Crystal; Symmetry; Theory; Remark; Result
TaFe₂Rh; P3m1; r2SCAN; the magnetic order is undecided; "maximum local magnetic moment 2.67 μB; net magnetization 0.00 T; abs((N_↑ − N_↓)/(N_↑ + N_↓)) at EF 0.00 %; FM stabilisation energy against the most favourable competing order -33 meV per magnetic atom"
NH₄CrCl₃; Cc; r2SCAN+rVV10; -; "maximum local magnetic moment 3.41 μB; net magnetization 0.00 T; FM stabilisation energy against the most favourable competing order -29.9 meV per magnetic atom"
CrRu2Rh2; I4/mmm; r2SCAN; -; "maximum local magnetic moment 2.68 μB; net magnetization 0.00 T; abs((N_↑ − N_↓)/(N_↑ + N_↓)) at EF 0.00 %; FM stabilisation energy against the most favourable competing order -286 meV per magnetic atom"
CrSn₃P₄; P3̄; r2SCAN+rVV10; the magnetic order is undecided; "maximum local magnetic moment 2.74 μB; net magnetization 0.18 T; abs((N_↑ − N_↓)/(N_↑ + N_↓)) at EF 1 %; FM stabilisation energy against the most favourable competing order -1 meV per magnetic atom"
Mn₃AlAs₃; I4̄m2; r2SCAN+rVV10; the magnetic order is undecided; "maximum local magnetic moment 4.16 μB; net magnetization 0.11 T; abs((N_↑ − N_↓)/(N_↑ + N_↓)) at EF 41 %; FM stabilisation energy against the most favourable competing order -107 meV per magnetic atom"
Cr2Nb3WO12; I41md; r2SCAN+U; the magnetic order is undecided; "maximum local magnetic moment 2.52 μB; net magnetization 0.52 T; FM stabilisation energy against the most favourable competing order -1 meV per magnetic atom"
BaCoPtO₄; Pmc2₁; r2SCAN+U; -; "maximum local magnetic moment 2.62 μB; net magnetization 0.00 T; FM stabilisation energy against the most favourable competing order -3 meV per magnetic atom"
NaNi₃Al₄O₁₂; Amm2; r2SCAN; the magnetic order is undecided; "maximum local magnetic moment 1.93 μB; net magnetization 0.17 T; FM stabilisation energy against the most favourable competing order 0.0 meV per magnetic atom"
CuMnWO₅F; Pna2₁; r2SCAN+U; -; "maximum local magnetic moment 3.29 μB; net magnetization 0.36 T; FM stabilisation energy against the most favourable competing order -21 meV per magnetic atom"
AgNbO₄; P1̄; r2SCAN; the magnetic order is undecided; "maximum local magnetic moment 0.56 μB; net magnetization 0.00 T; FM stabilisation energy against the most favourable competing order -35 meV per magnetic atom"
Fe₃ScO₆; Ia3̄; r2SCAN+U; -; "maximum local magnetic moment 3.96 μB; net magnetization 0.00 T; FM stabilisation energy against the most favourable competing order -101 meV per magnetic atom"
Li₆Ir₂O₇; C2/m; r2SCAN; -; "maximum local magnetic moment 1.08 μB; net magnetization 0.00 T; FM stabilisation energy against the most favourable competing order -164.6 meV per magnetic atom"
V₂AgAl; P4/nmm; r2SCAN; -; "maximum local magnetic moment 1.95 μB; net magnetization 0.04 T; abs((N_↑ − N_↓)/(N_↑ + N_↓)) at EF 5 %"
BiScIrO6; P321; r2SCAN+rVV10; -; "maximum local magnetic moment 0.94 μB; net magnetization 0.00 T"
FeSc₂Al₂O₆N; P6₃mc; r2SCAN+U; -; "maximum local magnetic moment 3.63 μB; net magnetization 0.00 T; FM stabilisation energy against the most favourable competing order -413 meV per magnetic atom"